Calculated properties

1. MoO2Cl2 adsorbed on a bare InAs(110) slab, coverage 0.64 per nm², intact: r²SCAN+rVV10 d_min(Cl_ads-In_surf) 2.74 Å, d_min(Mo_ads-As_surf) 2.67 Å, d_min(O_ads-In_surf) 2.33 Å, largest Δr(Mo–Cl) upon adsorption 0.285 Å, largest Δr(Mo–O) upon adsorption 0.049 Å